Simulation summary

With SevenNet-0+D3(BJ) (machine-learned potential), we obtain for the (001) surface of Ti2GeO6 (P42/mnm) (8.8 Å film) a specific surface energy of 1.79 J/m^2.
With SevenNet-l3i5 (machine-learned potential), we obtain for the (100) surface plane of Ta2SnSe4 (tantalum tin selenide) (No. 44) (3.4-Å-thick slab) a specific surface energy of 0.74 J/m^2.
With r2SCAN, we obtain for the (010) surface of Au3In5Sb (Imm2) (20.9 Å film) a specific surface energy of 0.64 J/m^2.
Calculations on the (100) surface plane of Au-Al compound AuAl (No. 62) (15.5-Å-thick slab) with SevenNet-0 (machine-learned potential) yield a specific surface energy of 0.81 J/m^2.
With mBEEF, we obtain for the (010) surface plane of Sr-Ag-In compound Sr2Ag2In (No. 15) (6.1-Å-thick slab) (remark: doubtful: it includes the strain energy of another functional's geometry) a specific surface energy of 0.63 J/m^2.
In experiments on SiC (hexagonal, P63mc), the mean surface energy is 3 J/m². With PBEsol+D3, we obtain for the (010) surface plane of SiC (No. 38) (6.3-Å-thick slab) (remark: doubtful: it includes the strain energy of another functional's geometry) a specific surface energy of 2.82 J/m^2.
With HSEsol, we obtain for the (110) surface plane of ordered Rb0.8K0.2I (No. 139) (14.5-Å-thick slab) (remark: doubtful: it includes the strain energy of another functional's geometry) a specific surface energy of 0.09 J/m^2.
Calculations on the (10-10) surface plane of Y3Sb2S (No. 164) (14.4-Å-thick slab) with r²SCAN+rVV10 yield a specific surface energy of 1.55 J/m^2.
Calculations on the (11-20) surface of MgCdZnSe3 (P3m1) (10.4 Å film) with PET-OMAD-S (machine-learned potential) yield a specific surface energy of 0.37 J/m^2.
With BEEF-vdW, we obtain for the (001) surface plane of KTcO3 (potassium technetium oxide) (No. 11) (13.0-Å-thick slab) (remark: doubtful: it includes the strain energy of another functional's geometry) a specific surface energy of 0.15 J/m^2.
With PET-OMAD-S (machine-learned potential), we obtain for the (010) surface of MgCd2O3 (Cc) (15.6 Å film) a specific surface energy of 1.08 J/m^2.
Calculations on the (010) surface plane of HfTi2Sb (hafnium titanium antimonide) (No. 63) (10.0-Å-thick slab) with HSE06 (remark: doubtful: it includes the strain energy of another functional's geometry) yield a specific surface energy of 1.72 J/m^2.
Calculations on the (11-20) surface plane of CaZnSi (calcium zinc silicide) (No. 194) (6.3-Å-thick slab) with r²SCAN+rVV10 yield a specific surface energy of 1.45 J/m^2.
With HSE12s+SOC, we obtain for the (110) surface plane of Pt-Cu-Al compound Pt3CuAl2 (No. 123) (8.0-Å-thick slab) (remark: doubtful: it includes the strain energy of another functional's geometry) a specific surface energy of 1.64 J/m^2.
Calculations on the (100) surface plane of Ti-Nb-Ga compound Ti4NbGa3 (No. 139) (4.4-Å-thick slab) with HSE06 (remark: doubtful: it includes the strain energy of another functional's geometry) yield a specific surface energy of 1.79 J/m^2.
With MACE-MPA-0 (machine-learned potential), we obtain for the (11-20) surface of Ti2VMoC4 (R3m) (7.5 Å film) a specific surface energy of 2.73 J/m^2.
Calculations on the (100) surface of Pd8AuIn2 (C2/m) (13.4 Å film) with HSE06 (remark: doubtful: it includes the strain energy of another functional's geometry) yield a specific surface energy of 1.39 J/m^2.
Calculations on the (001) surface plane of Sr4O3F2 (No. 12) (15.3-Å-thick slab) with LDA (remark: doubtful: it includes the strain energy of another functional's geometry) yield a specific surface energy of 0.38 J/m^2.
With r2SCAN, we obtain for the (010) surface plane of Ca-Ga compound CaGa4 (No. 12) (6.1-Å-thick slab) a specific surface energy of 0.92 J/m^2.
With PBEsol, we obtain for the (10-10) surface of BaLaTe2 (R-3m) (6.7 Å film) a specific surface energy of 0.82 J/m^2.
Calculations on the (10-10) surface plane of Mg-Au-Ag-Al compound MgAu2AgAl2 (No. 164) (7.8-Å-thick slab) with PET-OMat-S (machine-learned potential) yield a specific surface energy of 0.93 J/m^2.
Calculations on the (11-20) surface plane of Sc-Zr-Rh-Zn compound ScZr2Rh4Zn (No. 166) (11.2-Å-thick slab) with PET-MAD-S 1.6 (machine-learned potential) yield a specific surface energy of 1.76 J/m^2.
Calculations on the (100) surface of Pb2OF2 (P42/nmc) (8.2 Å film) with LDA (remark: doubtful: it includes the strain energy of another functional's geometry) yield a specific surface energy of 0.43 J/m^2.
With r²SCAN+SOC, we obtain for the (110) surface of Y4ZnAl3 (P4/mmm) (12.4 Å film) a specific surface energy of 1.16 J/m^2.
With TM, we obtain for the (101) surface plane of Ta-Sn compound Ta2Sn (No. 139) (9.8-Å-thick slab) (remark: doubtful: it includes the strain energy of another functional's geometry) a specific surface energy of 2.82 J/m^2.
With HSE06, we obtain for the (100) surface plane of Cs3TaO4 (cesium tantalum oxide) (No. 121) (12.2-Å-thick slab) a specific surface energy of 0.23 J/m^2.
With PBEsol, we obtain for the (010) surface of Sn5BiSe6 (C2/m) (18.6 Å film) a specific surface energy of 0.36 J/m^2.
With r²SCAN+D3(BJ), we obtain for the (001) surface plane of TaNb2O6 (tantalum niobium oxide) (No. 136) (13.1-Å-thick slab) a specific surface energy of 1.58 J/m^2.
Calculations on the (100) surface plane of HfNb2TiO8 (hafnium niobium titanium oxide) (No. 35) (10.1-Å-thick slab) with PBEsol (remark: doubtful: the cell isn't fully relaxed) yield a specific surface energy of 0.75 J/m^2.
Calculations on the (11-20) surface plane of NaBeSb (sodium beryllium antimonide) (No. 194) (6.2-Å-thick slab) with r2SCAN yield a specific surface energy of 0.77 J/m^2.
With PBEsol, we obtain for the (100) surface plane of Ba2TaAs3 (barium tantalum arsenide) (No. 63) (12.8-Å-thick slab) a specific surface energy of 0.59 J/m^2.
Calculations on the (11-20) surface plane of LaPbSbO6 (No. 149) (8.2-Å-thick slab) with WC (remark: doubtful: it includes the strain energy of another functional's geometry) yield a specific surface energy of 1.08 J/m^2.